[r²SCAN] HfPd9Sb2 (space group P4/mmm, tetragonal): plasma frequency = 3.06 eV, rms Fermi velocity = 3.27 ×10⁵ m/s, resistivity times mean free path = 18.6 ×10⁻¹⁶ Ω m², lowest plasma frequency = 1.92 eV, highest plasma frequency = 3.49 eV, resistivity times mean free path along best axis = 14.5 ×10⁻¹⁶ Ω m²
[r²SCAN] Mg15Si (space group P-6m2, hexagonal): nearest neighbours (Mg–Si) = 3.05 Å, nearest neighbours (Mg–Mg) = 3.08 Å
[r²SCAN] BaY2Zn3 (space group P4/mmm): wavelength (dip in reflectance) = 410 nm, reflectance (dip in reflectance) = 45 %
[r²SCAN] Ti11PdP8 (space group Pbam, orthorhombic): mean Bader charge (Ti) = 1.35 e, mean Bader charge (Pd) = -0.85 e, mean Bader charge (P) = -1.75 e
[r2SCAN+U+rVV10] MnSO3·3H2O (space group P2_12_12_1, orthorhombic): nearest neighbours (H–O) = 0.97 Å, nearest neighbours (S–O) = 1.54 Å, nearest neighbours (Mn–O) = 2.15 Å
[r²SCAN] ScMgPtAu (space group F-43m, cubic): states at Fermi level with spin-orbit coupling = 0.42 per eV per atom
[r²SCAN] Ba2SrF8 (space group C2/m, monoclinic): mean Bader charge (Ba) = 1.73 e, mean Bader charge (Sr) = 1.75 e, mean Bader charge (F) = -0.65 e
[r²SCAN] RbO2H2F (space group P-421m): hole mass (in the ab plane) = 11 m_e, hole mass (along c) = 29 m_e
[r²SCAN] Sb3O4Cl (space group P2/c): electrons per atom (filled shells, Cl 3p) = 5.6, band centre from the valence band top (filled shells, Cl 3p) = -1.85 eV
[r2SCAN+SOC] KTiVBr6 (space group C2/c, monoclinic): spin magnetisation = 0.17 T
[r²SCAN] KSr2NpO5 (space group Immm, orthorhombic): hole mass (along b) = 19 m_e
[HSE06] ZnHfO3 (space group R-3c, rhombohedral): calculated least direct gap = 5.27 eV, calculated band gap with spin-orbit coupling = 5.24 eV, calculated least direct gap with spin-orbit coupling = 5.24 eV